Calculated properties

We ran r2SCAN on Ta2Sr3Li6O11 (Pmma, no. 51) (remark: without LO-TO splitting) and found that its maximum zone-center phonon frequency (no LO-TO splitting) is 805 cm-1.
We ran r2SCAN on Sm2O2Se (P-3m1, no. 164) (remark: without LO-TO splitting) and found that its maximum zone-center phonon frequency (no LO-TO splitting) is 442 cm-1.